First-principles data

DFT (r2SCAN) gives cleavage through a sheet of interstitial B in the (100) plane of Cu (space group Fm-3m) (3.92 B per nm² or 1 per 4 primitive cells of the plane, neutral cell, cut between atomic planes 1.79 Å apart, with B on the relaxed surface after cleaving) a B Bader charge of -0.18 e, a minimum B-Cu distance of 1.926 angstrom and a height h_B above the highest host surface atom of 0.42 angstrom.
DFT (r2SCAN) predicts that B at a vacancy trap on the Mo sublattice of orthorhombic Mo<sub>2</sub>C (space group Pbcn, #60) (boron with 1 C and 4 Mo in its coordination shell) has a B Bader charge of -0.19 e and a QTAIM atomic basin volume of B of 8.6 Å³.
DFT (r2SCAN) gives the Mg<sub>B</sub>–Va<sub>N</sub> complex in cubic BN (defect charge of -2) (remark: the ground state's spin is unsure) a Bader charge on a single B atom at 1.5 Å from the defect centre of 0.68 e, a ⟨q<sub>Bader</sub>⟩ over 2 B atoms at 1.9 Å from the defect centre of 1.40 e, a ⟨q<sub>Bader</sub>⟩ over 3 N atoms at 2.3 Å from the defect centre of -2.23 e, a 2-atom average QTAIM charge for the lower-valued of 2 kinds of N site 2.6 Å from the defect centre of -2.17 e, a partial charge q from Bader analysis of one N atom 2.6 Å away from the defect center, the higher in signed value of 2 types there of -2.11 e and a Bader charge on a single N atom at 2.7 Å from the defect centre of -2.12 e.
DFT (r2SCAN) predicts that the B<sub>Be</sub>–H<sub>i</sub> complex in wurtzite BeO (charge -2, atom: B with 1 H at 1.13 Å, 2 O at 1.58 to 1.59 Å and 2 Be at 1.85 to 1.92 Å, part of the defect) has a B Bader charge q (ground state) of 0.68 e.